Computed values

MnNi3O4 (space group Cmmm) by r2SCAN+U → largest atomic moment 4.18 μB, magnetisation 0.00 T, lead of parallel spins over the best other order -96 meV per magnetic atom
SnAgSeI (space group P3m1) by HSE06 → calculated band gap 1.93 eV
SrGeTeO6 (space group P312) by r²SCAN → mean electron effective mass 0.49 m_e
InPt2S3 (space group P-3m1) by r²SCAN → formation energy -0.53 eV/atom
ordered AgI0.5Cl0.5 (space group P3m1) by r2SCAN+rVV10 → net magnetic moment 0.00 μB/atom
Sn5ZrPbF16 (space group Cc) by r2SCAN+rVV10 → formation energy -2.79 eV/atom
HgLi2O2 (space group I4/mmm) by HSE06 → calculated band gap 4.03 eV
potassium aluminium molybdate (space group P-3m1) by at 0 K, the Pockels tensor → largest clamped Pockels coefficient r 0.00 pm/V, largest clamped n³r over the permittivity along the field 0.00 pm/V, clamped n³r in the best direction 0.0 pm/V
ThSiS (space group I4/mmm), wavelength: 633, thickness: 10 by r2SCAN+rVV10 → chroma C* 1, share of sunlight that a flat surface absorbs 53 %, transmittance of daylight through a film 10 nm thick 39 %, width of the hyperbolic range of photon energy 0.81 eV, contrast of the reflectance between polarisations at 633 nm 6 points
Ti3Pb2O8 (space group C2/m) by r²SCAN → electronic permittivity 5.72
zinc(II) iodide (space group I-42d), start: r²SCAN by G₀W₀@r2SCAN → least direct gap by G0W0 from r2SCAN 4.74 eV, excess of the least direct gap over the band gap by G0W0 from r2SCAN 0.00 eV; vs observed: ZnI2 (I41/acd): band gap = 4.75 eV
SnGaSr (space group P3m1) by PBEsol with the coupling to phonons → Sommerfeld coefficient γ 5.80 mJ/(mol K²)
Sc2PbBr8 (space group P2) by rev-vdW-DF2 → formation energy -1.49 eV/atom
NaAsS2 (space group P2_1/c) by r2SCAN+rVV10 → density 2.96 g/cm³, energy above competing phases -43 meV/atom, cohesive energy 3.30 eV/atom; vs observed: density = 2.86 g/cm³ (monoclinic, directly measured density)
cadmium metagermanate ilmenite (space group R-3) by HSE06 → calculated least direct gap 3.34 eV
potassium hexachloroplumbate(IV) (space group P-3) by r2SCAN+rVV10 → formation energy -1.57 eV/atom